{"compound": "SiH3CH3* on Si-terminated Mo3Si(110) precovered with 17.7 Si*/nm²", "system": "periodic surface cell of 1.35 square nanometres", "method": "rev-vdW-DF2", "remark": "the search may have missed a lower arrangement of the layer", "C-H bond length within the adsorbate [Å]": 1.10, "C-Si bond length within the adsorbate [Å]": 1.88, "Si-H bond length within the adsorbate [Å]": 1.50}
{"compound": "CH4 on Al/Cu-terminated θ-CuAl2(101)", "method": "rev-vdW-DF2", "C-H bond length within the adsorbate [Å]": 1.10}